Simulation summary

| Formula | Symmetry | Method | Result |
|---|---|---|---|
| BeCN2 | Cm | r²SCAN+rVV10 and r²SCAN | second-order elastic constant C44 205 GPa; second-order elastic constant C55 67.4 GPa; second-order elastic constant C66 26.2 GPa; second-order elastic constant C15 -14.0 GPa; second-order elastic constant C25 -45.1 GPa; second-order elastic constant C35 -183 GPa |
| KLaSe4Si | P2_1 | r²SCAN+rVV10 and r²SCAN | second-order elastic constant C11 53.4 GPa; second-order elastic constant C12 14.0 GPa; second-order elastic constant C13 13.9 GPa; second-order elastic constant C22 50.1 GPa; second-order elastic constant C23 10.1 GPa; second-order elastic constant C33 36.5 GPa |
| β-AgO3V | Cm | r²SCAN | second-order elastic constant C44 9.7 GPa; second-order elastic constant C55 32.0 GPa; second-order elastic constant C66 14.9 GPa; second-order elastic constant C15 7.6 GPa; second-order elastic constant C25 12.8 GPa; second-order elastic constant C35 -3.4 GPa |
| AgAlS4Si | I-4 | r²SCAN | second-order elastic constant C11 65.4 GPa; second-order elastic constant C12 23.4 GPa; second-order elastic constant C13 40.3 GPa; second-order elastic constant C33 62.7 GPa; second-order elastic constant C44 26.9 GPa; second-order elastic constant C66 22.5 GPa |
| Ag3VTe4 | P-43m | r²SCAN+rVV10 and r²SCAN | second-order elastic constant C11 38.2 GPa; second-order elastic constant C12 13.8 GPa; second-order elastic constant C44 6.2 GPa |
| lisiguangite (BiCuPtS3) | - | r²SCAN | second-order elastic constant C11 81.0 GPa; second-order elastic constant C12 51.9 GPa; second-order elastic constant C13 65.4 GPa; second-order elastic constant C22 109 GPa; second-order elastic constant C23 60.5 GPa; second-order elastic constant C33 115 GPa |
| Ba2TeSe5 | Cm | r²SCAN+rVV10 and r²SCAN | second-order elastic constant C46 -11.1 GPa |
| Cd4MgO5 | I-4 | r²SCAN | second-order elastic constant C16 13.5 GPa |
| CuLaP2Zn | P3m1 | r²SCAN | second-order elastic constant C11 173 GPa; second-order elastic constant C12 40.7 GPa; second-order elastic constant C13 52.6 GPa; second-order elastic constant C33 178 GPa; second-order elastic constant C44 20.4 GPa; second-order elastic constant C14 10.0 GPa |
| BaCoCuF6 | C2 | r²SCAN+U and HSE06 | second-order elastic constant C46 -10.4 GPa |
| CaH4C4O6 | C222_1 | r²SCAN | second-order elastic constant C44 27.6 GPa; second-order elastic constant C55 11.6 GPa; second-order elastic constant C66 15.3 GPa |
| Ga2Te5 | Cmc21 | r²SCAN+rVV10 and r²SCAN | second-order elastic constant C11 69.0 GPa; second-order elastic constant C12 16.1 GPa; second-order elastic constant C13 10.1 GPa; second-order elastic constant C22 32.3 GPa; second-order elastic constant C23 8.4 GPa; second-order elastic constant C33 28.1 GPa |
| half-Heusler NbIrGe | F-43m | r²SCAN | second-order elastic constant C11 290 GPa; second-order elastic constant C12 164 GPa; second-order elastic constant C44 102 GPa |
| LiPS4Zn | I-4 | r²SCAN | second-order elastic constant C11 53.0 GPa; second-order elastic constant C12 16.2 GPa; second-order elastic constant C13 29.8 GPa; second-order elastic constant C33 48.0 GPa; second-order elastic constant C44 24.9 GPa; second-order elastic constant C66 16.5 GPa |
| B2BiCaGaO7 | Cmm2 | r²SCAN | second-order elastic constant C44 72.4 GPa; second-order elastic constant C55 68.7 GPa; second-order elastic constant C66 67.0 GPa |
| BaN2SrZn | I4mm | r²SCAN | second-order elastic constant C11 103 GPa; second-order elastic constant C12 29.9 GPa; second-order elastic constant C13 43.5 GPa; second-order elastic constant C33 147 GPa; second-order elastic constant C44 17.9 GPa; second-order elastic constant C66 41.4 GPa |
| MgSe2Zn | Pmn2_1 | r²SCAN+rVV10 and r²SCAN | second-order elastic constant C11 94.8 GPa; second-order elastic constant C12 30.9 GPa; second-order elastic constant C13 48.3 GPa; second-order elastic constant C22 94.7 GPa; second-order elastic constant C23 51.4 GPa; second-order elastic constant C33 76.1 GPa |
| FFeO | Pmn2_1 | r²SCAN+U and HSE06 | second-order elastic constant C44 107 GPa; second-order elastic constant C55 69.8 GPa; second-order elastic constant C66 60.1 GPa |
| Ge2MgNa4Se6 | C2 | r²SCAN | second-order elastic constant C11 63.4 GPa; second-order elastic constant C12 15.6 GPa; second-order elastic constant C13 17.2 GPa; second-order elastic constant C22 62.5 GPa; second-order elastic constant C23 14.7 GPa; second-order elastic constant C33 51.4 GPa |
| Ga3K | I-4m2 | r²SCAN | second-order elastic constant C11 90.5 GPa; second-order elastic constant C12 7.8 GPa; second-order elastic constant C13 17.2 GPa; second-order elastic constant C33 91.0 GPa; second-order elastic constant C44 26.0 GPa; second-order elastic constant C66 10.9 GPa |
| Li3AlSiO5 | Pna21 | r²SCAN | second-order elastic constant C11 174 GPa; second-order elastic constant C12 60.9 GPa; second-order elastic constant C13 50.8 GPa; second-order elastic constant C22 146 GPa; second-order elastic constant C23 49.8 GPa; second-order elastic constant C33 171 GPa |
| CdCu2S2Se2Si | C2 | r²SCAN | second-order elastic constant C11 108 GPa; second-order elastic constant C12 62.4 GPa; second-order elastic constant C13 47.3 GPa; second-order elastic constant C22 101 GPa; second-order elastic constant C23 64.7 GPa; second-order elastic constant C33 111 GPa |
| Pb3GeO5 | P21 | r²SCAN | second-order elastic constant C44 26.5 GPa; second-order elastic constant C55 27.6 GPa; second-order elastic constant C66 32.9 GPa; second-order elastic constant C15 2.7 GPa; second-order elastic constant C25 2.3 GPa; second-order elastic constant C35 0.3 GPa |
| AgAlGeS4 | I-4 | r²SCAN | second-order elastic constant C11 59.3 GPa; second-order elastic constant C12 21.8 GPa; second-order elastic constant C13 37.2 GPa; second-order elastic constant C33 57.1 GPa; second-order elastic constant C44 26.3 GPa; second-order elastic constant C66 22.0 GPa |